First-principles data

Task: estimate the AK13 result for trigonal Zr2SnS6 (zirconium tin sulfide) (P-3m1, No. 164) (-1.2% biaxial strain in the (0001) plane).
Answer: direction-averaged hole mass m_h (harmonic mean) 0.546 m_e

Q: What does r2SCAN+D4 give for monoclinic C6H4N2O (P2_1/c, No. 14) (at 2 GPa) (remark: doubtful)?
A: The direction-averaged hole mass m_h (harmonic mean) is 3.457 m_e.

Task: estimate the rev-vdW-DF2 result for monoclinic AgNCO (P2_1/m, No. 11).
Answer: direction-averaged hole mass m_h (harmonic mean) 1.494 m_e

Q: What does PBEsol give for delafossite LaCuO2 (R-3m) (+3% biaxial strain in the (11-20) plane, other dimensions held) (remark: doubtful)?
A: The direction-averaged hole mass m_h (harmonic mean) is 2.112 m_e.

Task: estimate the r²SCAN result for a sheet of Hf4ZrSe10 (+0.75% biaxial strain in its plane).
Answer: direction-averaged hole mass m_h (harmonic mean) 0.203 m_e, strain energy E_s 1.272 meV atom⁻¹ and average in-plane stress (tensile positive) 0.648 N/m

Task: estimate the mBJ result for orthorhombic Na2SiS3 (Cmc2_1, No. 36).
Answer: direction-averaged hole mass m_h (harmonic mean) 1.758 m_e

Q: What does PBEsol+D3 give for MgHg2Zn3Te6 (Pmm2) (at 2 GPa)?
A: The direction-averaged hole mass m_h (harmonic mean) is 0.193 m_e.

Q: What does LDA give for rhombohedral CsInS2 (cesium indium sulfide) (R-3m, No. 166)?
A: The direction-averaged hole mass m_h (harmonic mean) is 0.690 m_e.